compound	space group	system	theory	calculated energy gap [eV]
LaRh$_2$P$_2$	P4/nmm, tetragonal	-	HISS	0.00
AlNbO4	P2/c	(001) surface, 4.9 Å film	HSE03	3.91
CdHgZn3Te5	R3m	(11-20) surface, 8.8 Å film	DFT (r2SCAN)	1.72
Cu4Si	I4/m	(110) surface, 4.0 Å film	DFT (r2SCAN)	0.00
ScPd$_4$Au$_3$	I4/mmm, tetragonal	(100) surface plane, 6.1 Å thin film	HISS	0.00
LaY$_4$Au$_5$	P4/mmm, tetragonal	(110) surface plane, 5.0 Å thin film	hybrid DFT (HSE06)	0.00
Fr$_2$HgF$_2$Cl$_2$	I4/mmm, tetragonal	(100) surface plane, 9.9 Å thin film	r2SCAN+D3(BJ)-ATM	2.83
In$_4$AlP$_2$As$_3$	Cm, monoclinic	(010) surface plane, 8.4 Å thin film	hybrid DFT (HSE06)	1.87
BaBi$_2$B$_2$O$_7$	R32, rhombohedral	-	vdW-DF3-opt1	2.58
In$_3$Ga$_2$P$_2$Sb$_3$	R3m, rhombohedral	(11$\bar{2}$0) surface plane, 6.5 Å thin film	HISS+SOC	0.92
Zn$_2$CuAg	Imma, orthorhombic	-	HSE12	0.00
CaMg$_5$Sn$_6$	-	(010) film, t$_{film}$ ≈ 14 Å, surface ∥ parent {110}_tet, Zn replacing the outermost Mg	hybrid DFT (HSE06)	0.00